DFT results

r²SCAN+rVV10 gives Bi1 In1 O8 Ta2 (P2/c) a shear modulus of 69 GPa and a Young's modulus of 183 GPa.

DFT-r2SCAN gives Ag5 Mg6 Tl1 (Cmmm) a shear modulus of 29 GPa and a Young's modulus of 75 GPa.

r²SCAN+rVV10 gives In1 Sb1 Se1 (Pnma) a shear modulus of 18 GPa and a Young's modulus of 45 GPa.

DFT-r2SCAN predicts that elpasolite Rb2KGaF6 (Fm-3m) has a shear modulus of 19 GPa and a Young's modulus of 50 GPa.